- amorphous Te0.57Ge0.25In0.18: r2SCAN with HSE06's shift (remark: a learned potential made the glass) refractive index n at λ = 1550 nm 4.103